Computed values

crystal; symmetry; case; method; result
CeYLu2O6; R32, no. 155; -; PBEsol; formation energy per atom -3.53 eV/atom
PbCaZr2O6; Cmmm; -; PBE; formation energy per atom -2.83 eV/atom
NaAg2PS4; I-42m, no. 121; -; LDA; average volume per atom 20.9 A^3/atom
Mn2Co2N; P4/mmm, no. 123; biaxially strained by +2% in the (110) plane; AM05; magnetic moment 1.37 μB/atom